Computed values

| Compound | System | Functional | Remark | Disproportionation energy U_eff for 2 D^q → D^(q+1) + D^(q−1), q = +1 [eV] |
|---|---|---|---|---|
| single O vacancy in the near-interface region of an amorphous SiO2/(010)-oriented β-Ga2O3 structure | distance to interface 1 = 3.1 Å, in a-SiO2, Si coordination number 2 | TASK | one site in one model; a nearby site is lower; a lower state of another sort isn't counted; the same calculation in HSE06 missed its lab check | -1.39 |